Computed values

formula & symmetry & case & method & remark & result \\
\hline
the reaction Cu(CH3N(CH3)CH2C(CH3)O)* → Cu* + CH3N(CH3)CH2C(CH3)O* on Al/Cu-terminated η2-CuAl(001) (axes b < c < a) & - & - & rev-vdW-DF2 & this method missed its lab check; the saddle has no imaginary mode on a rigid slab & intrinsic activation energy of the surface step, from the adsorbed reactant 0.62 eV \\
polar orthorhombic (Pca21) HfO2 with La on 6.25% of the cation sites and V on 6.25% of the cation sites & - & stress-free, one quasi-random Hf28La2V2O64 cell & DFT (r2SCAN) & not checked against measurements; uncertain, as one strain is very soft & Hill bulk modulus, BH 182 GPa; shear modulus (Voigt–Reuss–Hill average) 78 GPa \\
rock-salt AlN co-doped with 25 at.% Zn and 25 at.% Sn (cation basis) & - & fully relaxed, single Al₂₄Zn₁₂Sn₁₂N₄₈ SQS & HSE06 on r2SCAN+rVV10 geometries & this method missed its lab check & computed energy gap (counting any defect levels) 3.0 eV \\
In-Zn-O in the amorphous phase (In:Zn at. ratio 2:1) & - & O atom (bonded to 4 In at 2.11 to 2.24 Å) (the lower in coupling of 2 such), pristine structure from quench run 7 & r2SCAN with semicore states & such values missed their lab check; a learned potential made the glass & electric quadrupole coupling constant C_Q of the O-17 nucleus 1.51 MHz \\
amorphous phase of Y₂O₃ & - & reaction Y-O + NH3 → Y-NH2 + H-O of one molecule with one Y-O bond, minimum from a search over such bonds & rev-vdW-DF2 on r2SCAN+rVV10 geometries & barely checked against measurements; a learned potential made the glass; probably about 0.2 eV too low, to judge by coupled cluster on molecules; the search is unsure in glasses with a metal; the attacked bond doesn't fully break & TS energy (relative to the isolated molecule and bare glass) -0.03 eV \\
gaseous BMe2I & - & name: iododimethylborane & binary-encounter-Bethe (BEB) theory on G0W0 levels//ωB97X-D3(BJ) & not checked against measurements & electron-impact TICS at 10 eV 0.124 Å²; electron-impact TICS at 12 eV 1.09 Å²; electron-impact TICS at 15 eV 2.89 Å²; electron-impact TICS at 20 eV 6.34 Å²; electron-impact TICS at 30 eV 10.7 Å²; electron-impact TICS at 50 eV 13.7 Å² \\
theta-Al2O3 & C2/m & La migration by the interstitial mechanism, path: the lowest for long-range travel along one line, charge +3 & hybrid DFT (HSE06) & a rival form or path lies close; not checked against measurements & lowest principal component of the activation elastic dipole tensor, transition state minus the orientation average of the ground state (positive if the crystal expands) -4.9 eV; intermediate principal component of the activation elastic dipole, saddle point minus orientation-averaged ground state (positive if it expands the crystal) 5.6 eV; ΔP_max, largest principal elastic dipole of the transition state after subtracting the orientation-averaged ground-state dipole (positive for dilatation of the crystal) 21.4 eV \\
monoclinic hafnium oxide & - & Sn_Hf-Sr_Hf associate, charge -2, atom: O with 1 Sn at 1.95 Å, 1 Hf at 2.03 Å and 1 Sr at 2.30 Å, 2.0 Å from the defect & DFT (r2SCAN) & - & ground-state q_Bader(O) -1.30 e; shift in the QTAIM atomic charge of O from its value in the defect-free crystal -0.01 e \\
Si₃Ge (space group P-4m2) in which Tl replaces 6.25% of the Ge atoms (7.5×10²⁰ cm⁻³) & - & ordered alloy, periodically repeated neutral dopants, lattice constants fixed at the undoped r2SCAN values, no SOC & TASK on r2SCAN geometries & not checked against measurements & depth of the Fermi level below the VBM 0.283 eV; depth of the Fermi level below the CBM 0.868 eV \\
WSi₂ (tungsten disilicide) & I4/mmm & 0.2 at% Si above stoichiometry & r2SCAN + transition-state theory with r2SCAN vibrations & this method missed its lab check on diffusion in compounds; a lower path may exist; may not be converged with the cell's size & local Arrhenius slope −kB ∂ln D/∂(1/T) at 300 °C for net-transport, non-tracer D of whole formula units within the basal plane 5.45 eV; log10 of the mass-transport (not tracer) diffusion coefficient of whole formula units in cm²/s at 100 °C in the basal plane -76.5; log10 of the mass-transport (not tracer) diffusion coefficient of whole formula units in cm²/s at 300 °C in the basal plane -50.8; log10 of the mass-transport (not tracer) diffusion coefficient of whole formula units in cm²/s at 400 °C in the basal plane -43.7; D0,⟂c(formula unit), net transport, not tracer 0.001 cm²/s; basal-plane activation volume for net diffusive transport of whole formula units (not tracer diffusion) -0.24 atomic volumes \\
isolated Bi adatom at the B-type step (triangular microfacet) on Ag(111) & - & - & r2SCAN+rVV10 & this method missed its lab check on barriers & Ed on the upper terrace (hop mechanism) 0.029 eV; Ea for hopping along the step foot 0.386 eV; step-down diffusion barrier via the hopping mechanism, relative to the upper-edge site 0.647 eV; Ehrlich–Schwöbel barrier via hopping (saddle-point energy at the step minus that on the terrace) 0.617 eV; descent saddle-point energy for the exchange mechanism, relative to the upper-edge adsorption site 0.007 eV; Ehrlich-Schwoebel (ES) barrier, exchange mechanism, as descent saddle minus terrace saddle -0.023 eV \\
wurtzite AlN & P63mc & Zn on Al's site next to a vacancy of Al, net spin 3 μB at charge -1 and 2 μB at charge -2 & HSE06 + one-dimensional multiphonon theory & the spin is unsure; the pair isn't bound at some charges; from an extrapolated curve; other routes probably dominate; such values missed their lab check badly, and real capture can be far faster & direct multiphonon hole capture cross-section at 300 K, charge state -2 1.2e-21 cm²; direct multiphonon hole capture cross-section at 150 K, charge state -2 1.4e-21 cm²; direct multiphonon hole capture cross-section at 450 K, charge state -2 2.2e-21 cm²; direct multiphonon rate coefficient for hole capture at T = 300 K into the defect with initial charge q = -2 1.1e-14 cm³/s; local Arrhenius activation energy of the cross-section for capturing a hole at charge -2, near 300 K 0.02 eV \\